Q: What does RPBE//r2SCAN+rVV10 give for initially clean Pd(111) after adsorption of 5.1 F atoms per nm² (periodic surface cell, 0.79 nm² in area) (remark: its electronic state is in doubt; r2SCAN+rVV10 missed its lab check on level shifts; r2SCAN+rVV10's magnetism here may be an artefact)?
A: The E_vac − EF is 6.24 eV and the shift in work function (ΔΦ) caused by the surface modification is 1.21 eV.

Task: estimate the HSE06 on r2SCAN geometries result for an W-atom interstitial in amorphous SiCN:H film material with hydrogen concentration of 39 at.% (EF halfway between the valence and conduction band edges) (remark: not checked against measurements; the glass is a bond-switching model; no lower charge was tried).
Answer: energetically favoured charge state 0.00 e

Task: estimate the HSE06 + transition-state theory with a kT/h prefactor result for near-interface O vacancy in GeO2/Ge(001) (2.1 Å into the amorphous GeO2 from interface 1, total charge +1, reaction: Ge-H-Ge → Ge-Ge + H on a nearby anion) (remark: one path at one site in one model; the products have a lower arrangement; not checked against measurements).
Answer: log10 of the backward rate constant in s⁻¹, including ZPE correction, at 125 °C -16.4 and log10 of the backward rate constant in s⁻¹, including ZPE correction, at 400 °C -4.2

Task: estimate the r2SCAN ΔSCF on r2SCAN+rVV10 geometries result for an F atom (bonded to B, and to Hf of the surface; one of 2 alike) of intact adsorbed BF3 on clean (-111)-oriented monoclinic HfO2 surface (surface concentration Γ = 0.76 nm⁻²) (remark: not checked against measurements).
Answer: F 1s binding energy shift relative to F bonded to B in gas-phase BF3 -3.40 eV, F 1s CLS in the initial-state approximation, relative to F bonded to B in isolated BF3 molecules -1.06 eV and core-hole screening part of the F 1s CLS relative to F bonded to B in an isolated BF3 molecule -2.34 eV

Task: estimate the r2SCAN meta-GGA result for Al substituting for Ge in α-quartz germanium dioxide (total spin moment of 2 μB in the +1 charge state and 1 μB in the 0 charge state, with a metastable structure in the +1 charge state) (remark: one charge would lose its carrier to a band).
Answer: total mass-weighted distortion ΔQ (+1/0) 1.50 amu^½ Å and largest atomic displacement between the +1 and 0 charge states 0.12 Å

Task: estimate the HSE06 + one-dimensional multiphonon theory result for F at an interstitial site in bixbyite indium oxide in Ia-3, no. 206 (net magnetization 2 μB (q = +1), 1 μB (q = 0)) (remark: the same atoms are lower as another defect; from an extrapolated curve; other routes probably dominate; such values missed their lab check badly, and real capture can be far faster).
Answer: electron capture cross-section σn at 300 K via direct multiphonon emission, defect charge q = +1 before capture 1.2e-19 cm², electron capture cross-section σn at 150 K via direct multiphonon emission, defect charge q = +1 before capture 4.7e-21 cm², electron capture cross-section σn at 450 K via direct multiphonon emission, defect charge q = +1 before capture 1.1e-18 cm², direct multiphonon rate coefficient for electron capture at T = 300 K into the defect with initial charge q = +1 3.1e-12 cm³/s and activation energy of the electron capture cross-section near 300 K, charge state +1 0.14 eV

Task: estimate the RPBE//r2SCAN+rVV10 result for the etch step (*Si)SiI3 + I(g) → *Si• + SiI4(g) (I• breaking the last Si-Si back bond; once the site has reacted with 2 HI) on Si(111) with one H bonded to every outermost Si atom (periodic surface cell, 1.15 nm² in area) (remark: r2SCAN+rVV10 missed its lab check on barriers; its electronic state is in doubt; other bonds change too; semilocal DFT tends to lower or remove radicals' barriers; the path was followed in a higher electronic state; without the halogen atom's spin-orbit coupling).
Answer: apparent activation barrier relative to the separated reactants 0.80 eV

Task: estimate the ωB97M-V//r2SCAN+rVV10 result for the ligand transfer F* + HCl → Cl* + HF, which hands Cl to a top Y atom (originally bonded to 3 O and 3 F) on F-covered bixbyite Y2O3(111) with 3.1 F atoms per nm² (periodic surface cell, 1.94 nm² in area) (remark: not checked against measurements; the ligand ends on another atom).
Answer: reaction energy ΔE = E(separated products) − E(separated reactants) -0.44 eV

Q: What does DLPNO-CCSD(T)/CBS//B3LYP-D4 plus ωB97M-V/SMD solvation give for aqueous-phase acidic hydrolysis of the silicon–nitrogen bond by H3O⁺ in silicon nitride modeled as the SiF3-NHSiH3 cluster (2 additional explicit water molecules, 1 M etchant, associative mechanism) (remark: this method missed its lab check)?
A: The Gibbs free energy change for forming the third intermediate (adduct) from the isolated reactants at 25 °C is 0.1 kJ mol⁻¹, the free-energy change at 25 °C on going from the separated reactants to the fourth transition state (in which Si–O breaks and H is transferred) is 39.5 kJ mol⁻¹, the ΔG of adduct intermediate IM4 with respect to the separate reactants at 25 °C is 10.0 kJ mol⁻¹, the Gibbs energy of the fifth transition state relative to the separated reactants (Si-N breaks and 2 H transfers, 25 °C) is 27.2 kJ/mol and the Gibbs free energy change from the separated reactants to the product complex at 25 °C is -41.2 kJ mol⁻¹.

Task: estimate the r2SCAN+rVV10 result for gadolinium-doped HfO2, antipolar orthorhombic phase (Pbca), 6.25% of cation sites doped, 1.56% of oxygen sites vacant as compensation (epitaxially strained to the (111) plane of the polar phase at +3% biaxial strain, in its own lowest-energy orientation, single Hf30Gd2O63 SQS).
Answer: volume/cation 34.63 Å³ and average in-plane normal stress, (σ1 + σ2)/2, tension positive 10.1 GPa

Task: estimate the HISS result for H_i in the interfacial region of Si3N4 on Si(111) (3.1 Å from interface 2 in a-Si3N4, bonded to 2 Si for q = +1 and to 1 Si for q = -1) (remark: one site in one model; a metastable level in HSE06; the H stays a proton, with its electrons on the stack's own atoms; not converged with the cell's size; its depth differs with its charge; the same calculation in HSE06 missed its lab check).
Answer: 0/-1 trap level above the silicon valence band edge 1.09 eV

Q: What does HSE06-D3(BJ)//r2SCAN+rVV10 give for the etch step (*N)2(*NH)SiBr + HF(g) + H2O(g) → (*N)2SiBrF···*NH2 + H2O(g) (HF adding across the Si-N back bond (to *NH), with H2O as the proton's relay) on β-Si3N4(0001) (NH2: 6.0 nm⁻², NH: 6.0 nm⁻²) (simulation box with 1.50 nm² in-plane area) (remark: not checked against measurements; a proton is already shared or passed in the adsorbed state)?
A: The E_coads (both molecules before reaction, negative when bound) is -1.34 eV.